Ni7 Ta1 (#12), spins ferromagnetic by vdW-DF2 (remark: doubtful: it includes the strain energy of another functional's geometry) -> formation energy -0.09 eV per atom
Al3 Np1 (#221) by SCAN+rVV10 (remark: not the ground state) -> net magnetic moment 1.05 μB per atom
Cu2 Mo1 Ru10 W3 (#123) by PET-OMat-S (machine-learned potential) -> elastic constant C44 168.8 GPa, Poisson's ratio (Hill average) 0.298, longitudinal speed of sound in a polycrystal 5.791 km/s, transverse speed of sound in a polycrystal 3.106 km/s, elastic Debye temperature 427.0 K
Fe1 Lu1 Mo1 (#74) by PBEsol -> formation energy -0.02 eV per atom
Se1 Sn1 (#166) by HSE06 -> calculated band gap 0.24 eV [measured: Se1 Sn1 (phase not stated): band gap 0.9 eV (indirect, bulk)]
Mg2SnZnO4 (P2/m), at 8 GPa by r²SCAN -> mean electron effective mass 0.43 electron masses
As1 Fe1 P1 (#10) by SevenNet-l3i5 (machine-learned potential) -> lowest optical phonon at the zone centre (negative if imaginary) 124.8 cm⁻¹
TiBi2FeO6 (R3) by PBEsol -> net magnetic moment 0.40 μB per atom